Computed values

Compound  Symmetry  System  Method  Remark  Formation energy [eV]
face-centered cubic Au  -  C_i^{0} defect, 27-atom simulation cell, with respect to the elemental phases  DFT (PBE)  doubtful  4.13
ordered Hf0.75Zr0.25O2  I-42m, no. 121  V_Hf^{0} defect (site 2 of 2), 24-atom simulation cell, with respect to the elemental phases  PET-OMat-S+D3(BJ) (machine-learned potential)  -  16.74
Cs2FeCdC6N6  Fm-3m, no. 225  V_N^{0} defect, 32-atom simulation cell, with respect to the elemental phases  DFT (PBE)  -  4.74
TiNbCo4  F-43m, no. 216  Co_Ti^{0} defect, 24-atom simulation cell, with respect to the elemental phases  SevenNet-0 (machine-learned potential)  -  1.25
ordered InP0.5As0.5  R3m, no. 160  In_P^{0} defect, in-plane biaxial strain of +3%, (0001) orientation (pseudocubic {111}), 28-atom simulation cell, elemental phases as reference  DFT (PBE)  -  1.80
SnGe3Si2N8  Pm  neutral N vacancy (site 1 of 8), 28-atom cell, from the pure elements  PET-OMat-S (machine-learned potential)  -  3.56
chalcopyrite CuInSe2  I-42d, no. 122  V_Cu^{0} defect, 32-atom simulation cell, with respect to the elemental phases  DFT (PBEsol)  -  0.44
MgPbC2N4  C2/m, no. 12  V_Mg^{0} defect, 32-atom simulation cell, with respect to the elemental phases  DFT (PBEsol)  doubtful: it includes the strain energy of another functional's geometry  5.46
stannite Cu2CdGeSe4  I-42m, no. 121  V_Ge^{0} defect, 32-atom simulation cell, with respect to the elemental phases  DFT (r2SCAN)  -  2.73
InTe  I4/mcm, no. 140  V_In^{0} defect (10-fold site), in the indium-rich limit, using a cell of 32 atoms  PET-OMat-S (machine-learned potential)  -  0.50
Ta3B2  P4/mbm, no. 127  V_B^{0} defect, in the boron-rich limit, using a cell of 30 atoms  PET-MAD-S 1.6 (machine-learned potential)  -  3.07
CrGaO3  R3c, no. 161  V_Cr^{0} defect, 40-atom simulation cell, with respect to the elemental phases  DFT (r2SCAN)  -  7.23